At the DFT-PBEsol level, diffusion of Si within the plane of the Σ3 (111)/[1-10] symmetric tilt GB of FCC Cu (remark: the same calculation in r2SCAN missed its lab check) shows a Q = E_f + Em along [1-10] (E_f = 0 if no defect must form) of 1.88 eV, a Q = E_f + Em along [11-2] (E_f = 0 if no defect must form) of 1.88 eV, an activation energy in the easiest direction minus the bulk value of 0.01 eV and a ΔQ + E_seg for the direction of lowest activation energy, with ΔQ = Qgb − Q_bulk of -0.01 eV.

At the RPBE+D4 level, Th diffusion in bulk Ir (remark: the same calculation in r2SCAN missed its lab check) shows a Q (formation + migration) of 4.07 eV.